First-principles data

Task: estimate the GGA-PBEsol result for the (10-11) surface of TiO [P-62m] (4.7 Å film).
Answer: work function 3.40 eV
In the lab, TiO (phase not stated) shows a work function of 4.7 eV (photoemission spectroscopy).